DFT results

DFT-HSE06 run on baddeleyite (ZrO2), lanthanum–tantalum complex (La_{Zr}–Ta_{Zr}), charge +1, spin 1/2, about C1 symmetry, nucleus: Zr with 7 O at 2.03 to 2.27 Å, 2.27 Å from the atom with the most spin (remark: hardly checked against measurements for such a metal; a lower, rearranged state exists; the isotropic part is numerically unsure by about 3 MHz; the isotropic part lacks core polarization) finished: ⁹¹Zr principal hyperfine coupling constant of smallest magnitude = 4.83 MHz, ⁹¹Zr principal hyperfine coupling constant of intermediate magnitude = 4.99 MHz, largest-magnitude principal value of the ⁹¹Zr hyperfine tensor = 5.86 MHz